{"formula": "single nitrogen adatom on the clean tantalum-terminated (0001) surface of θ-TaN", "xc": "r2SCAN+rVV10", "remark": "this method missed its lab check on barriers; the slab's magnetism may be an artefact", "hopping diffusion barrier E_hop along the lowest-barrier direction [eV]": 0.468}